{"compound": "near-interfacial nitrogen vacancy in the Al2O3/GaN(0001) system", "system": "d = 4.1 Å from interface 1 into GaN, (0001) Ga-face of GaN abutting Al2O3, NN: 4 Ga", "method": "hybrid DFT (HSE06)", "remark": "one site in one model; this method missed its lab check", "ε(+3/+1) − E_VBM, GaN [eV]": 0.49, "(+3/+1) charge transition level below the CBM of GaN [eV]": 2.72, "(+3/+1) charge transition level above the a-Al2O3 VBM [eV]": 0.87, "thermodynamic transition level (+3/+1), energy below the conduction band minimum of amorphous Al2O3 [eV]": 4.56, "ε(+1/0) − E_VBM, GaN [eV]": 2.95, "(+1/0) charge transition level below the CBM of GaN [eV]": 0.26}
{"compound": "H interstitial near Si3N4 on both polar faces of GaN", "system": "0.2 Å into the amorphous Si3N4 from interface 2, the N face, (000-1), of GaN against Si3N4, bonded to 1 N at charge +1, bonded to 1 N at charge -1", "method": "hybrid DFT (HSE06)", "remark": "one site in one model; the H stays a proton, with its electrons on the stack's own atoms; its depth differs with its charge; this method missed its lab check", "ε(+1/-1) − E_VBM, GaN [eV]": 2.85, "(+1/-1) charge transition level below the CBM of GaN [eV]": 0.36, "(+1/-1) charge transition level above the a-Si3N4 VBM [eV]": 2.56, "thermodynamic transition level (+1/-1), energy below the conduction band minimum of amorphous Si3N4 [eV]": 1.89}
{"compound": "an N vacancy near the interface of SiO2 on GaN(1-100)", "system": "1.8 Å into the GaN from interface 2, at a site bonded to 4 Ga", "method": "hybrid DFT (HSE06)", "remark": "one site in one model; one charge is only metastable; the defect moves or rebonds away from this site; this method missed its lab check", "ε(+1/0) − E_VBM, GaN [eV]": 4.16, "(+1/0) charge transition level below the CBM of GaN [eV]": -0.95, "(+1/0) charge transition level above the a-SiO2 VBM [eV]": 5.43, "thermodynamic transition level (+1/0), energy below the conduction band minimum of amorphous SiO2 [eV]": 2.04, "ε(+1/-1) − E_VBM, GaN [eV]": 3.65, "(+1/-1) charge transition level below the CBM of GaN [eV]": -0.44}
{"compound": "near-interface V_N in a pseudomorphic Al0.25Ga0.75N/GaN(0001) heterostructure", "system": "1.0 Å inside Al0.25Ga0.75N, measured from interface 1 with the Ga-polar (0001) face of GaN, bonded to 4 Ga", "method": "DFT (r2SCAN)", "remark": "one site in one model; one charge is only metastable; the same calculation in HSE06 missed its lab check", "ε(+3/+2) − E_VBM, GaN [eV]": -0.06, "ε(+3/+1) − E_VBM, GaN [eV]": -0.08, "ε(+2/+1) − E_VBM, GaN [eV]": -0.09, "ε(+1/0) − E_VBM, GaN [eV]": 2.47, "ε(0/-1) − E_VBM, GaN [eV]": 2.63}